Calculated properties

iridium monosilicide [#62], point defect I_i, kick-out configuration with I on the Si site, in equilibrium with 1 bar I2, provided no compound precipitates by r²SCAN (remark: not checked against measurements; the lowest interstitial has a host atom off its site, which may take a high barrier to reach; the small cell strains the interstitial, raising its energy) -> log₁₀ solubility of I (I/host atomic ratio) at 100 °C -84.4, log₁₀ solubility of I (I/host atomic ratio) at 400 °C -48.9, log₁₀ solubility of I (I/host atomic ratio) at 800 °C -32.4
(Li, Hf)-codoped GaN in the rocksalt structure (4.17% and 8.33% of cation sites, respectively), zero external stress, random alloy modelled by one Ga42Hf4Li2N48 SQS by HSE06 on r2SCAN+rVV10 geometries (remark: this method missed its lab check) -> calculated energy band gap (counting any defect levels) 2.28 eV
fluorinated bixbyite Y2O3(111), with 9.3 F per nm², etch step HBr(g) → Br (on 1 Y) + H (on 1 O) (HBr splitting its H-Br bond, starting over Y and O), 1.94 nm² cell by RPBE//r2SCAN+rVV10 (remark: not checked against measurements; the surface has many forms, and lower ones may exist) -> product energy with respect to the separated reactants -1.00 eV
α-quartz germania, Hf_Ge–v_Ge pair, most stable geometry for each charge state by DD-r2SCAN (remark: depends on the cell's size; not checked against measurements) -> pressure coefficient of the energy separation from the VBM up to the (0/-1) level 131 meV/GPa, pressure coefficient of the energy separation from the (0/-1) level up to the CBM -84 meV/GPa
zinc blende GaN with Li on 2.08% of the cation sites and Hf on 4.17% of the cation sites, stress-free, one quasi-random Ga45Hf2LiN48 cell by HSE06 on r2SCAN+rVV10 geometries (remark: not checked against measurements) -> total energy difference with respect to the wurtzite phase 30.2 meV per formula unit
gas-phase ligand-exchange TS for SiH2I2 + SiF4 → SiHFI2 + SiHF3, singlet PES by ωB97X-D3(BJ) -> modulus of the imaginary frequency ω‡ 161 cm⁻¹, internuclear distance R(Si–Si) of the extra bond between the two reacting species 2.76 Å, Mayer bond order of the additional Si–Si bond between the two reactants 0.17, Hirshfeld fragment charge (first reactant) 0.08 e
germanium (100) surface, initially bare with p(2×2) buckled dimers, with 7.8 × 10¹⁴ Cl atoms/cm² adsorbed, lateral cell area of 1.28 nm² by HSE06//r2SCAN+rVV10 (remark: a rebuilt layer, which a real surface needn't reach; r2SCAN+rVV10 missed its lab check on level shifts) -> E_VBM − E_vac for the upper half of the slab -6.66 eV, LUMO level of the upper half of the slab relative to vacuum -5.36 eV
beta-silicon nitride, point defect Bi_Si, charge state -1, off-site Bi (interstitial–vacancy-like), free-carrier scattering neglected, defect concentration 1×10²⁰ cm⁻³ by PBEsol (partly with r2SCAN force constants) + T-matrix and Boltzmann transport (remark: the same calculation in r2SCAN missed its lab check on dopants that give free carriers; the defect's scattering is probably a little low; this method makes the pure crystal's conductivity far too high) -> mean defect scattering rate of 2 THz phonons 66 ns⁻¹, mean defect scattering rate of 3 THz phonons 93 ns⁻¹, mean defect scattering rate of 4 THz phonons 200 ns⁻¹, mean defect scattering rate of 6 THz phonons 160 ns⁻¹, mean defect scattering rate of 8 THz phonons 210 ns⁻¹, mean defect scattering rate of 12 THz phonons 170 ns⁻¹
In-Ga-O in the amorphous phase (In:Ga at. ratio 1:5), Ga atom (bonded to 4 O; 3.86 Å from the defect) at an O vacancy with one H 2.9 Å away (charge -1; as H on metal; the missing O was bonded to 4 Ga; the metals nearest to the vacant site are Ga at 1.4 Å, Ga at 1.5 Å, Ga at 2.4 Å, Ga at 3.5 Å and Ga at 3.8 Å) by HSE06 on r2SCAN geometries (remark: such values missed their lab check; a learned potential made the glass; metals trap two of the electrons, and in HSE06 such forms are almost never as stable as charge +1) -> ⁷¹Ga NMR quadrupolar coupling parameter C_Q 14.1 MHz
Si(100)-(2×1):H with one H per dimer atom, etch step (*Si)2(*SiH)Si• + C2F6(g) → (*Si)2(*SiH)SiF + CF3(CF2)(g) (the dangling bond taking F from C2F6), periodic slab with a lateral area of 1.18 nm² by HSE06-D3(BJ)//r2SCAN+rVV10 with a ωB97M-V cluster correction (remark: not checked against measurements) -> adsorption energy E_ads before reaction (negative = exothermic) -0.20 eV, relative energy of the separated products (separated reactants = 0) -0.43 eV, reaction energy before product desorption (relative to isolated reactants) -0.64 eV, desorption energy E_des of the volatile product 0.21 eV
Ga-Zn-O in the amorphous phase (Ga:Zn at. ratio 1:5), O atom (neighbours Zn at 1.93 Å (which has 4 O), Zn at 1.96 Å (3 O), Zn at 2.03 Å (4 O), Zn at 2.05 Å (4 O); 3.23 Å from the defect) at an O vacancy holding one H (charge 0; as H on metal; the missing O was bonded to 4 Zn; nearest metals Zn at 1.9 Å, Zn at 1.9 Å, Zn at 2.2 Å, Zn at 2.7 Å and Zn at 2.9 Å) by LAK on r2SCAN geometries (remark: a learned potential made the glass; it may ionize in a larger cell; this form is never the stable one in HSE06) -> site-projected s spin magnetisation (PAW sphere) 0.005 electrons, p-orbital spin population in the atom's PAW sphere 0.043 electrons
a regular Hf atom (as a self-trapping site) near the interface of amorphous HfO2 on amorphous In3GaZn2O8, 4.0 Å into the amorphous HfO2 from interface 2, at a site bonded to 5 O by r²SCAN (remark: one site in one model; shallow levels aren't counted) -> thermodynamically stable charge state for all Fermi levels in the gap of amorphous In3GaZn2O8 0.00 e
Ti2AlN [#194], point defect Hf_Al by r²SCAN -> q_Bader(Hf) -0.08 e, atomic magnetic moment of hafnium 0 Bohr magnetons, V_rel 5.9 Å^3, d_min(Hf-Ti) 2.86 Å, d_min(Hf-Al) 2.98 Å
Ga vacancy near the interface of amorphous Al2O3 on β-Ga2O3(-201), distance into β-Ga2O3 from interface 1: 2.3 Å by TASK (remark: one site in one model; shallow levels aren't counted; includes a wider rearrangement of the stack) -> most stable charge state q with Fermi level at the valence-band maximum of β-Ga2O3 2 e, ground-state charge q at the n-type limit (EF = CBM) of β-Ga2O3 -3 e
bixbyite indium(III) oxide [#206], Ga_In–Zn_In pair, charge 0, spin 1/2, on the In site with 6 O at a mean 2.18 Å and the In site with 6 O at a mean 2.19 Å, about C1 symmetry, nucleus: Zn with 5 O at 2.00 to 2.30 Å, part of the defect, 2.66 Å from the atom with the most spin by DD-PBE0 on HSE06 geometries (remark: a lower, rearranged state exists) -> ⁶⁷Zn electric quadrupole coupling e²qQ/h -17.2 MHz, net unpaired spin inside the atomic Voronoi polyhedron 0.001 electrons
gas-phase dissociative ionization e⁻ + MnCp(CO)(PH3) → MnCp(CO) + PH3⁺ + 2 e⁻ by r2SCAN-D4//ωB97X-D3(BJ) (remark: not checked against measurements; a ground state's spin is unsure) -> thermodynamic threshold (T = 0 K) 10.70 eV
amorphous InGaZnO4 with 6.9 OH per nm², C atom (in C2H5Ga; bonded to 3 H and C) of the adsorbed product of the step O-H* + O-GaEt2* → (O)2GaEt* + C2H6 (earlier: GaEt3 binds at O-H and loses Et as C2H6), coverage 0.86 per nm² by r2SCAN ΔSCF on r2SCAN+rVV10 geometries (remark: its lab check passed, but had no case like this; one small patch, and a learned potential made the glass; the surface is metastable, as it has a lower form; the product may have lower forms) -> C 1s BE (vs. E_vac of the adsorbate-free surface, one-point calibration to experiment) 289.31 eV
Ir(100) with adsorbed IrO3 by detailed balance with unit sticking on r2SCAN+rVV10//rev-vdW-DF2 (remark: the same calculation in rev-vdW-DF2 missed its lab check on binding energies; some starts fell apart, so it may be short-lived) -> lg(k_des/s⁻¹) at T = 200 °C -27.5, lg(k_des/s⁻¹) at T = 300 °C -19.5, lg(k_des/s⁻¹) at T = 400 °C -13.9
zinc-blende SiGe [F-43m], B on Si's site next to a vacancy of Si, an ordered alloy, charge 0, Cs symmetry, local vibrational mode: the 3rd highest of 3, mainly a stretch of Ge-B by RPBE at r2SCAN's lattice (remark: the cell may be too small; may depend on the cell's size and k-points) -> harm. freq. 491 cm⁻¹
cubic Sc2O3 [Ia-3], Er on Sc's site, on the 24d site with 6 O neighbours at a mean 2.12 Å, with the pure elements as reservoirs by HSE06 (remark: a hybrid suits this metal reservoir poorly; the guest's 4f shell is frozen; not checked against measurements) -> defect formation energy with EF halfway between the VBM and CBM 0.54 eV, most stable charge state with the Fermi level at midgap 0.00 e, formation energy (charge 0, Fermi level at VBM) 0.54 eV
the intermediate in the aqueous cleavage of the Ge-O bond of Ge(OH)3-OSiH3 (a cluster model of SiGe's oxide) by F⁻, 1 further explicit water, etchant at 1 mol/L, associative path; at this point: adduct by B3LYP-D4/C-PCM -> internuclear distance of the scissile Ge–O bond to the leaving group 1.881 Å, length of the new Ge-F bond 1.883 Å, angle between the newly bound group and the leaving group at the reaction center 179 deg
reconstructed amorphous SiO2 with OH, one impact of a neutral 25 eV Ar atom, normally incident, aimed 1.06 Å from O at depth 2.2 Å and 1.50 Å from Si at depth 2.4 Å, substrate temperature 0 K, depths relative to the highest substrate atom, negative above it by r2SCAN molecular dynamics (remark: the total energy wasn't well conserved; one trajectory, not a mean; a learned potential made the glass) -> change in potential energy ΔU at t = 270 fs 9.87 eV
monoclinic ZrO2 [P21/c], Ga on Zr's site next to Ta on Zr's site, charge -1, spin 1/2, about C1 symmetry, nucleus: O with 3 Zr at 2.14 to 2.25 Å and 1 Ta at 2.22 Å, 2.22 Å from the atom with the most spin by r2SCAN on HSE06 geometries -> nuclear quadrupole coupling constant of ¹⁷O -1.49 MHz, net unpaired spin inside the atomic Voronoi polyhedron 0.032 electrons
2H-MoTe2 (P63/mmc) with P on 1% of the Te sites (2.6×10²⁰ cm⁻³), bulk layered crystal, periodic array of neutral dopants, at the undoped r2SCAN+rVV10 lattice, no spin-orbit coupling by TASK on r2SCAN+rVV10 geometries (remark: not checked against measurements) -> energy of the conduction valley at K relative to the band edge in the undoped host 0.026 eV, change on doping in the energy of the conduction valley at K relative to the band edge -0.020 eV, valence-band maximum minus the K valence-valley energy, undoped host 0.038 eV